compound, space group, functional, result
Ni2Pd2Pt2Si3, Amm2, GGA-PBE, average distance between Ni and its 4 nearest neighbours 2.583 angstrom
Ni2PtPd3Si3, Amm2, GGA-PBEsol, average distance between Ni and its 4 nearest neighbours 2.551 angstrom
K4NiPdAs4, C2/m, GGA-PBEsol, average distance between Ni and its 4 nearest neighbours 2.334 angstrom; average distance between Pd and its 4 nearest neighbours 2.502 angstrom